{"compound": "monoclinic HfO2", "space_group": "P2_1/c, #14", "system": "C dopant on an O site complexed with an O vacancy, 4-fold Hf-coordinated O site (mean distance 2.20 Å) and 3-fold Hf-coordinated O site (mean distance 2.08 Å), total magnetic moment 0 μB for q = +2 and 1 μB for q = +1, metastable configuration for q = +2", "method": "DD-r²SCAN", "remark": "one charge is never the lowest (negative U); a lower electronic state was found; the carrier changes its orbital on the way; one vibration describes it poorly; the host also self-traps holes; such barriers missed their lab check, and real ones can be far lower", "classical hole capture barrier at charge +1 from the configuration coordinate diagram [eV]": 0.21}
{"compound": "monoclinic Ga2O3", "system": "Be dopant on a Ga site, gallium site having 4 oxygen neighbours, mean distance 1.84 Å, excess of spin-up over spin-down worth 1 μB at charge 0 and 0 μB at charge -1", "method": "DFT-r2SCAN", "remark": "such barriers missed their lab check, and real ones can be far lower", "classical electron-capture energy barrier from the crossing of the configuration-coordinate curves, initial charge 0 [eV]": 0.35}
{"compound": "alpha-quartz SiO2", "space_group": "P3_221, #154", "system": "Ge dopant on a Si site complexed with H at an interstitial site, spin magnetic moments of 0 and 1 μB in charge states +1 and 0, respectively", "method": "DFT-r2SCAN", "remark": "it has rearranged away from the named sites; one charge is never the lowest (negative U); one vibration describes it poorly; the carrier changes its orbital on the way; such barriers missed their lab check, and real ones can be far lower", "classical hole capture barrier at charge 0 from the configuration coordinate diagram [eV]": 0.31}
{"compound": "diamond cubic Si", "space_group": "Fd-3m", "system": "Pt on Si's site next to interstitial C, net spin 0 μB at charge 0 and 1 μB at charge -1, in a metastable form at charge -1", "method": "HISS", "remark": "the same atoms are lower as another defect; the spin is unsure; from an extrapolated curve; such barriers missed their lab check, and real ones can be far lower", "classical electron-capture energy barrier from the crossing of the configuration-coordinate curves, initial charge 0 [eV]": 0.72}
{"compound": "sphalerite-type CdTe", "system": "Te vacancy, spin magnetic moments of 1 and 0 μB in charge states +1 and 0, respectively", "method": "HISS", "remark": "one charge is never the lowest (negative U); one vibration describes it poorly; such barriers missed their lab check, and real ones can be far lower", "classical electron-capture energy barrier from the crossing of the configuration-coordinate curves, initial charge +1 [eV]": 0.05, "electron capture barrier from Marcus theory (initial charge state +1) [eV]": 0.00, "Marcus hole-capture barrier, q = 0 [eV]": 0.00}
{"compound": "4H-SiC", "system": "Si on the C site complexed with O at an interstitial site, at the h site of C, total magnetic moment 0 μ_B for q = +2 and 1 μ_B for q = +1, metastable configuration for q = +1", "method": "DFT-r2SCAN", "remark": "one charge is never the lowest (negative U); such barriers missed their lab check, and real ones can be far lower", "classical hole capture barrier at charge +1 from the configuration coordinate diagram [eV]": 0.00, "Marcus hole-capture barrier, q = +1 [eV]": 0.01}
{"compound": "HfZrO4", "space_group": "Pc, #7", "system": "C dopant on an O site, at an O site coordinated by 2 Hf and 2 Zr (mean distance 2.19 Å), magnetic moment 1 μB in charge state +3 and 0 μB in charge state +2", "method": "DFT-r2SCAN", "remark": "it has rearranged away from the named sites; such barriers missed their lab check, and real ones can be far lower", "classical electron-capture energy barrier from the crossing of the configuration-coordinate curves, initial charge +3 [eV]": 0.53, "electron capture barrier from Marcus theory (initial charge state +3) [eV]": 0.36}
{"compound": "zincblende GaP", "system": "Ir dopant on a Ga site, spin magnetic moments of 0 and 1 μB in charge states +2 and +1, respectively", "method": "DD-r²SCAN", "remark": "such barriers missed their lab check, and real ones can be far lower", "classical hole capture barrier at charge +1 from the configuration coordinate diagram [eV]": 0.01, "Marcus hole-capture barrier, q = +1 [eV]": 0.01}
{"compound": "monoclinic InGaZnO4", "space_group": "P2/m, #10", "system": "Ga on the Zn site complexed with an In vacancy, cation-ordered structure, In site coordinated by 6 O, average distance 2.19 Å, total magnetic moment 1 μB for q = +1 and 2 μB for q = 0, metastable configuration for q = +1", "method": "DFT-HSE06", "remark": "may be a broken-symmetry spin state; one charge is never the lowest (negative U); the same atoms are lower as another defect; the carrier changes its orbital on the way; such barriers missed their lab check, and real ones can be far lower", "classical hole capture barrier at charge 0 from the configuration coordinate diagram [eV]": 0.10}
{"compound": "wurtzite AlN", "system": "Ga dopant on an Al site complexed with a N vacancy, spin magnetic moments of 0 and 1 μB in charge states -1 and -2, respectively, metastable in charge state -1", "method": "DFT-HSE06", "remark": "a lower electronic state was found; the carrier changes its orbital on the way; such barriers missed their lab check, and real ones can be far lower", "classical electron-capture energy barrier from the crossing of the configuration-coordinate curves, initial charge -1 [eV]": 0.07, "electron capture barrier from Marcus theory (initial charge state -1) [eV]": 0.05}
{"compound": "wurtzite GaN", "space_group": "P6_3mc, #186", "system": "Cd dopant on a Ga site complexed with a Ga vacancy, spin magnetic moments of 0 and 1 μB in charge states 0 and -1, respectively, metastable in charge state -1", "method": "HISS", "remark": "the same atoms are lower as another defect; a lower electronic state was found; such barriers missed their lab check, and real ones can be far lower", "classical electron-capture energy barrier from the crossing of the configuration-coordinate curves, initial charge 0 [eV]": 0.15, "electron capture barrier from Marcus theory (initial charge state 0) [eV]": 0.11, "Marcus hole-capture barrier, q = -1 [eV]": 0.29}
{"compound": "bixbyite In2O3", "system": "Mg dopant on an In site, In site in a shell of 6 O, mean radius 2.19 Å, charge states 0 and -1 with net moments of 1 μB and 0 μB respectively, the -1 state being metastable", "method": "HISS", "remark": "the same atoms are lower as another defect; the carrier changes its orbital on the way; the host also self-traps holes; from an extrapolated curve; such barriers missed their lab check, and real ones can be far lower", "classical hole capture barrier at charge -1 from the configuration coordinate diagram [eV]": 0.00}
{"compound": "zinc-blende AlAs", "space_group": "F-43m", "system": "O on As's site, net spin 1 μB at charge 0 and 0 μB at charge -1", "method": "DD-r²SCAN", "remark": "one vibration describes it poorly; such barriers missed their lab check, and real ones can be far lower", "classical electron-capture energy barrier from the crossing of the configuration-coordinate curves, initial charge 0 [eV]": 0.01, "electron capture barrier from Marcus theory (initial charge state 0) [eV]": 0.00, "Marcus hole-capture barrier, q = -1 [eV]": 0.19}
{"compound": "rutile TiO2", "system": "Mn dopant on a Ti site, spin magnetic moments of 4 and 5 μB in charge states -1 and -2, respectively", "method": "DFT-HSE06", "remark": "the carrier changes its orbital on the way; depends on the cell's size; from an extrapolated curve; such barriers missed their lab check, and real ones can be far lower", "classical electron-capture energy barrier from the crossing of the configuration-coordinate curves, initial charge -1 [eV]": 0.01}
{"compound": "corundum (Al2O3)", "system": "W dopant on an Al site, spin magnetic moments of 3 and 2 μB in charge states 0 and -1, respectively", "method": "HISS", "remark": "a lower electronic state was found; a lower state was found; such barriers missed their lab check, and real ones can be far lower", "classical electron-capture energy barrier from the crossing of the configuration-coordinate curves, initial charge 0 [eV]": 0.02, "electron capture barrier from Marcus theory (initial charge state 0) [eV]": 0.01}
{"compound": "m-ZrO2", "system": "N dopant on an O site, O site in a shell of 3 Zr, mean radius 2.09 Å, charge states +4 and +3 with net moments of 1 μB and 0 μB respectively, the +4 state being metastable", "method": "DD-r²SCAN", "remark": "it has rearranged away from the named sites; one charge is never the lowest (negative U); the spin is unsure; the host also self-traps holes; such barriers missed their lab check, and real ones can be far lower", "classical hole capture barrier at charge +3 from the configuration coordinate diagram [eV]": 0.04, "Marcus hole-capture barrier, q = +3 [eV]": 0.04}